DFT results

formula	symmetry	method	phonon energy at which the cumulative resistivity at 77 K reaches 50% of its total [meV]
Ti4C3	C2/m	DFT (r2SCAN)	29
SrYSn6	P4/mmm	PBEsol with spin–orbit coupling	7.9
BNi2	I4/mcm, no. 140	DFT (r2SCAN)	21
Ga3OZr5	P63/mcm, no. 193	DFT (r2SCAN)	9.7
InNZr3	Cmcm, no. 63	DFT (r2SCAN)	16
LiN	Immm, no. 71	DFT (r2SCAN)	25
BaAg2Ge2	I4/mmm	DFT (r2SCAN)	9.7
Pr4C2Cl5	Immm	DFT (r2SCAN)	6.8
LuNi2B2C	I4/mmm	DFT (r2SCAN)	14